Calculated properties

the Σ5 (310)[001] symmetric tilt grain boundary in fcc Cu (tension normal to the boundary at 0 K, lateral lattice fixed, 40-site bicrystal, minimum width 3.6 Å, boundary spacing 12 Å, 450 eV cutoff) was studied in r2SCAN meta-GGA (remark: not checked against measurements; usually a few % past an instability), where its highest normal stress reached in ideal tensile deformation equals 17.5 GPa.
Within ωB97M-V//r2SCAN+rVV10, the reaction O-H* + Mo(NtBu)2(NMe2)2 → O-Mo(NtBu)(NHtBu)(NMe2)2* (addition across a double bond) on α-cristobalite SiO2(101) with 4.9 single silanols per nm² (1.63 nm² cell) (remark: not checked against measurements) is found to have a barrier height referenced to the adsorbed state of 0.49 eV, a transition state energy with respect to the isolated reactants of -0.66 eV, an activation energy of the reverse reaction of 0.61 eV and an overall reaction barrier, maximum energy rise from any state to a subsequent state of 0.49 eV.